Computed values

orthorhombic Ti<sub>2</sub>SiGe (Pmmm) was studied in GGA-PBEsol, where its formation energy from the elements equals -0.56 eV per atom.
Within PET-MAD-S 1.6 (machine-learned potential), trigonal AuBiNF (P3m1) (remark: doubtful: it includes the strain energy of another functional's geometry) is found to have a formation energy from the elements of 0.13 eV per atom.
Within rev-vdW-DF2, orthorhombic Pb<sub>3</sub>SSe<sub>2</sub> (Immm) is found to have a formation energy from the elements of -0.63 eV per atom.
orthorhombic CdHgZnSe<sub>3</sub> (Imm2) was studied in SevenNet-l3i5 (machine-learned potential), where its formation energy from the elements equals -0.50 eV per atom.
Within RPBE, rhombohedral ScBN<sub>2</sub> (R3m) (remark: doubtful: it includes the strain energy of another functional's geometry) is found to have a formation energy from the elements of -0.49 eV per atom.
orthorhombic titanium orthosilicate (TiSiO<sub>4</sub>) (Cmmm) was studied in r²SCAN (remark: doubtful: it includes the strain energy of another functional's geometry), where its formation energy from the elements equals -2.98 eV per atom.
tetragonal InGa<sub>3</sub>P<sub>4</sub> (P-4m2) was studied in PET-MAD-S 1.6 (machine-learned potential), where its formation energy from the elements equals -0.47 eV per atom.
Within r²SCAN, tetragonal FeNiB<sub>2</sub> (I-4m2) (remark: doubtful: it includes the strain energy of another functional's geometry) is found to have a formation energy from the elements of -0.24 eV per atom.
Within DFT-LDA, trigonal PbGe<sub>2</sub>SnTe<sub>5</sub> (P3m1) (remark: doubtful: it includes the strain energy of another functional's geometry) is found to have a formation energy from the elements of -0.13 eV per atom.
Within PW91, hexagonal MoTiSi<sub>2</sub> (P-6m2) is found to have a formation energy from the elements of -0.34 eV per atom.
trigonal Ta<sub>2</sub>Nb<sub>3</sub>CN<sub>4</sub> (P3m1) was studied in GGA-PBE, where its formation energy from the elements equals -1.00 eV per atom.
Within r²SCAN, cubic mercuric phosphide (Hg<sub>3</sub>P<sub>2</sub>) (Ia-3) is found to have a formation energy from the elements of 0.20 eV per atom.
orthorhombic SiZr<sub>2</sub>TiO<sub>8</sub> (Pmm2) was studied in MACE-MPA-0 (machine-learned potential), where its formation energy from the elements equals -2.99 eV per atom.
Within PET-OMat-S (machine-learned potential), tetragonal Ge<sub>4</sub>Sn (I-4m2) is found to have a formation energy from the elements of 0.03 eV per atom.
Within PBE+D3(BJ), trigonal Ag<sub>2</sub>CdIn<sub>2</sub>S<sub>5</sub> (P3m1) is found to have a formation energy from the elements of -0.31 eV per atom.
Na4SrCS (P-6m2) was studied in r²SCAN (remark: doubtful: it includes the strain energy of another functional's geometry), where its formation energy from the elements equals -0.02 eV per atom.
tetragonal B<sub>2</sub>PN (P-4m2) was studied in r²SCAN, where its formation energy from the elements equals -0.33 eV per atom.
Ba2HfPbO6 (I4/m) was studied in GGA-PBEsol, where its formation energy from the elements equals -2.61 eV per atom.
Within DFT-LDA, rhombohedral In<sub>2</sub>Ga<sub>3</sub>As<sub>3</sub>Bi<sub>2</sub> (R3m) is found to have a formation energy from the elements of -0.04 eV per atom.
Within GGA-PBE, wurtzite aluminium arsenide (P6<sub>3</sub>mc) is found to have a formation energy from the elements of -0.48 eV per atom. As measured, AlAs (cubic, F-43m) has a formation enthalpy of -116.3 kJ/mol (298 K).
ε-ZrH2 (I4/mmm) was studied in GGA-PBE, where its formation energy from the elements equals -0.58 eV per atom. When ZrH2 (I4/mmm) is measured, the formation enthalpy is -0.5839 eV/atom (single crystal, 298 K).
tetragonal Cd<sub>2</sub>SeTe (P4/nmm) (initial space group: Pmn21) was studied in DFT-LDA (remark: doubtful: it includes the strain energy of another functional's geometry), where its formation energy from the elements equals -0.31 eV per atom.
Within rev-vdW-DF2, hexagonal Ag<sub>2</sub>Ga (P-62m) is found to have a formation energy from the elements of -0.04 eV per atom.
monoclinic CoPd<sub>3</sub>GeSi<sub>3</sub> (Pm) was studied in PET-OMat-S (machine-learned potential), where its formation energy from the elements equals -0.48 eV per atom.